DFT results

Al<sub>3</sub>InP<sub>4</sub> [No. 121]
functional: hybrid DFT (HSE06)
theoretical E<sub>g</sub>: 2.38 eV

CdMgRb<sub>2</sub>F<sub>6</sub> [No. 225], under biaxial strain of +2.25% in the (001) plane
functional: r2SCAN+SOC
strain energy per atom: 6.410 meV/atom
direction-averaged in-plane stress σ<sub>ip</sub> (positive for tension): 2.887 GPa

ZnMg<sub>3</sub>Se<sub>4</sub> [No. 38]
functional: PET-OMat-S (machine-learned potential)
remark: without LO-TO splitting
top zone-centre optical mode: 311 cm-1

Ir<sub>3</sub>Cr [No. 221]
functional: optB86b-vdW
V/N: 13.8 Å³/atom